First-principles data

Within r2SCAN+D3(BJ)-ATM, the (100) surface of monoclinic V7Mo2 (space group C2/m, #12) (film thickness 9.0 Å) is found to have a density of states within about 0.2 eV of the Fermi level of 1.091 states/eV per atom.

Hf2TlC MAX phase was studied in vdW-DF2, where its density of states within about 0.2 eV of the Fermi level equals 0.275 states/eV per atom.